We ran vdW-DF-C09 on the (10-10) surface of CaPd2Sn in P63/mmc (7.9 Å film) (remark: doubtful: it includes the strain energy of another functional's geometry) and found that its surface energy γ is 1.4 J m-2.
When the (10-10) facet of NiAs-type MgSe (film 10.0 angstroms in thickness) is calculated with HISS+SOC (remark: doubtful: it includes the strain energy of another functional's geometry), the surface energy γ is 0.7 J m-2.
When the (100) facet of CaCoIrSi2 in I-4m2 (film 7.9 angstroms in thickness) is calculated with PET-OMat-S (machine-learned potential), the surface energy γ is 1.7 J m-2.
When the (001) facet of ordered Rb0.8K0.2I in I4/mmm (film 18.1 angstroms in thickness) is calculated with r²SCAN, the surface energy γ is 0.1 J m-2.
When the (10-10) facet of PtSi2Y3Zn3 in P-62m (film 5.9 angstroms in thickness) is calculated with GGA-PBEsol, the surface energy γ is 1.6 J m-2.
We ran SevenNet-0 (machine-learned potential) on the (110) facet of Ba2Hf3O8 in C2/m (film 17.1 angstroms in thickness) and found that its surface energy γ is 0.7 J m-2.
When the (10-11) surface of Pd3S2 in R32 (8.7 Å film) is calculated with HSE (remark: doubtful: it includes the strain energy of another functional's geometry), the surface energy γ is 0.5 J m-2.
We ran SevenNet-0 (machine-learned potential) on the (110) facet of tetrataenite (FeNi) (film 5.2 angstroms in thickness) and found that its surface energy γ is 2.1 J m-2.
When the (100) facet of BiCoO3 in Pnma (film 10.9 angstroms in thickness) is calculated with HSE, the surface energy γ is 1.0 J m-2.
When the (10-10) surface of ScHf2Rh4Zn in R-3m (5.2 Å film) is calculated with GGA-PBEsol, the surface energy γ is 2.1 J m-2.
When the (10-10) facet of AuH2Li in R-3m (film 9.1 angstroms in thickness) is calculated with GGA-PBEsol, the surface energy γ is 0.6 J m-2.
We ran DFT-LDA on the (11-20) surface of TlO3Cl in R3m (8.9 Å film) and found that its surface energy γ is 0.3 J m-2.
When the (100) surface of InGa4Sb5 in I-4 (4.9 Å film) is calculated with MACE-MPA-0 (machine-learned potential), the surface energy γ is 0.6 J m-2.
We ran AM05 on the (11-20) facet of N2NbSc in P63/mmc (film 6.1 angstroms in thickness) (remark: doubtful: it includes the strain energy of another functional's geometry) and found that its surface energy γ is 3.1 J m-2.
When the (100) facet of IrSn4 in P4/nbm (film 9.5 angstroms in thickness) is calculated with DFT-LDA (remark: doubtful: it includes the strain energy of another functional's geometry), the surface energy γ is 1.2 J m-2.
When the (100) facet of Ag2HgSe4Si in I-42m (film 8.8 angstroms in thickness) is calculated with PET-MAD-S 1.6 (machine-learned potential), the surface energy γ is 0.5 J m-2.
We ran r²SCAN on the (100) facet of InRu3Sc2 in Cmmm (film 4.4 angstroms in thickness) and found that its surface energy γ is 1.9 J m-2.
When the (010) facet of RuSiTa in P21/m (film 7.4 angstroms in thickness) is calculated with r²SCAN, the surface energy γ is 2.9 J m-2.
When the (110) facet of IrMgZn in I4mm (film 8.9 angstroms in thickness) is calculated with r2SCAN+SOC (remark: doubtful: it includes the strain energy of another functional's geometry), the surface energy γ is 1.6 J m-2.
We ran r2SCAN+rVV10 on the (10-10) facet of CuPbY in P63mc (film 11.8 angstroms in thickness) (remark: doubtful: it includes the strain energy of another functional's geometry) and found that its surface energy γ is 1.6 J m-2.
We ran HISS on the (110) facet of ordered PdGe0.5Si0.5 in P4mm (film 4.8 angstroms in thickness) (remark: doubtful: it includes the strain energy of another functional's geometry) and found that its surface energy γ is 0.7 J m-2.
When the (100) facet of AgGa2La2 in P4/mbm (film 14.2 angstroms in thickness) is calculated with r2SCAN+D3(BJ) (remark: doubtful: it includes the strain energy of another functional's geometry), the surface energy γ is 1.2 J m-2.
We ran PET-OMAD-S (machine-learned potential) on the (001) facet of ordered Zr0.4Ti0.6C in Immm (film 7.9 angstroms in thickness) and found that its surface energy γ is 3.4 J m-2.
When the (100) facet of In2STe2 in Imm2 (film 8.7 angstroms in thickness) is calculated with vdW-DF-cx (remark: doubtful: it includes the strain energy of another functional's geometry), the surface energy γ is 0.4 J m-2.